First-principles data

As1 K1 Te2 in R3m, no. 160
functional: DFT (PBEsol)
hole mass (harmonic mean over directions): 0.731 m_e
shear modulus (Hill average): 17.97 GPa
Young's modulus (Hill average): 45.50 GPa
elastic constant C11: 57.55 GPa
elastic constant C12: 20.19 GPa

Zr3Se4Te2 in P-3m1, on the lattice of Sn3Se4Te2
functional: rVV10
remark: without LO-TO splitting
highest zone-center phonon: 216 cm-1

Ge1 Li2 Te4 Zn1 in I-42m, no. 121
functional: hybrid DFT (HSE06)
volume: 29.5 Å³/atom

BaAu2Sn in R-3m
functional: hybrid DFT (HSE06)
formation energy: -0.57 eV/atom